a-InGaZnO4 (low density, 5.53 g/cc), O atom (bonded to 1 Ga and 3 Zn; 3.10 Å from the defect) at an O vacancy (charge +2; the missing O was bonded to 1 In, 1 Ga and 1 Zn; nearest metals Zn at 2.4 Å, In at 2.5 Å, Ga at 2.7 Å, Zn at 3.0 Å and In at 3.2 Å) | r2SCAN (remark: such values missed their lab check; a learned potential made the glass) | ¹⁷O quadrupolar coupling constant C_Q: -2.41 MHz | EFG tensor asymmetry: 0.11